Formula  System  Theory  Remark  Result
free-standing cubic (P-43m) HfO2(111) slab with 8 cation layers  no adsorbates, symmetry imposed  one-shot HSE06 on r²SCAN+rVV10 orbitals and geometries  not checked against measurements; keeps its phase only while its symmetry is held; the k-mesh can miss a band edge  electron affinity χ referenced to the bulk CBM on the side with the higher vacuum level 2.31 eV; χ (bulk CBM, lower-E_vac side) 2.27 eV
free-standing (001) slab of tetragonal (P42/nmc) ZrO2 with 6 cation layers  indexed with a = 3.6 Å, b = 3.6 Å, c = 5.2 Å, 2 × (O → NH) per 26 Å² on each surface  one-shot HSE06 on r²SCAN+rVV10 orbitals and geometries  not checked against measurements; sensitive to the arrangement of H; the k-mesh can miss a band edge  mean electron affinity χ of the two faces, referenced to the bulk conduction band minimum 1.08 eV
m-Hf0.5Zr0.5O2 (-111) slab in vacuum (P21/c, 5 cation layers)  strained +1.5% along both in-plane axes, Hf and Zr on alternating atomic planes, nothing adsorbed  one-shot HSE06 on r²SCAN+rVV10 orbitals and geometries  not checked against measurements; the k-mesh can miss a band edge  mean electron affinity χ of the two faces, referenced to the bulk conduction band minimum 2.40 eV